amorphous InGaZnO4 (cooled at 3 K/ps), In atom (bonded to 5 O; 3.79 Å from the defect) at an O vacancy holding one H (charge +1; as H on metal; the missing O was bonded to 2 Ga and 1 Zn; nearest metals Ga at 1.7 Å, Zn at 1.8 Å, Ga at 2.1 Å, Zn at 3.6 Å and In at 3.6 Å) / r²SCAN (remark: such values missed their lab check, which had only other elements; a learned potential made the glass; includes a lasting rearrangement of the glass) / quadrupole coupling C_Q of ¹¹⁵In: 139 MHz / field-gradient asymmetry η: 0.82